- ordered CdS$_{0.25}$Se$_{0.75}$ [P3m1, No. 156]: PET-OMat-S (machine-learned potential) modulus of rigidity (Hill average) 15.60 GPa, E$_{VRH}$ 42.11 GPa, elastic tensor component C$_{11}$ 68.27 GPa, elastic tensor component C$_{12}$ 38.77 GPa, elastic tensor component C$_{13}$ 32.38 GPa, elastic tensor component C$_{33}$ 76.95 GPa
- LiNa$_{2}$F$_{6}$ [P321, No. 150]: SevenNet-l3i5 (machine-learned potential) (remark: doubtful: it relaxed to a cell whose proportions differ from the given one's by over 8%) ΔH$_{f}$ -1.71 eV/atom
- KTiCl$_{3}$ [P6$_{3}$/mmc, No. 194]: SCAN (remark: doubtful) magnetization M 0.24 μB per atom
- ordered Ga$_{0.5}$Al$_{0.5}$Sb [P-4m2, No. 115], P-4m2 order with 67% unlike pairs: PBEsol ΔE relative to the P-4m2 ordered structure (22% unlike pairs) 2.442 meV atom⁻¹